Computed values

* ReGaSi (#129): HSE m$_{e}$* 0.48 m_0
* Cu$_{6}$TiIn (#25), periodic 1/1 multilayer: HSE volume per atom 14 Å3/atom
* Pd2Pb2SeS (Pc), 2 + 2 superlattice: r²SCAN avg. distance from S to its 4 NNs 2.552 Å, avg. distance from Se to its 4 NNs 2.623 Å
* Sr$_{2}$FeRuO$_{6}$ (#225): PBEsol+U volume per atom 12 Å3/atom